DFT results

rev-vdW-DF2 gives the band of the rock of CH3 bonded to C (the lower in wavenumber of 2 such; 2 modes per cell) at the reacting site after the step O-H* + Hf(MeCp)2Me(OMe) → O-Hf(MeCp)2Me* + MeOH on Q³ α-cristobalite SiO2(101) surface (4.9 SiOH nm⁻²) (1.6 nm² surface cell) (remark: such values missed their lab check in r2SCAN+rVV10; the product may have lower forms) a harmonic wavenumber (intensity-weighted mean) of 963 cm-1.